Simulation summary

[vdW-DF2] Ag6 Cu1 (10-11) surface (space group R-3), 14.2 Å thick: density of states within about 0.2 eV of the Fermi energy = 0.292 states/eV per atom
[HSE06] In1 Se4 Sn3 (1 1 0) surface (space group P4/mmm), 5.9 Å thick: density of states within about 0.2 eV of the Fermi energy = 0.139 states/eV per atom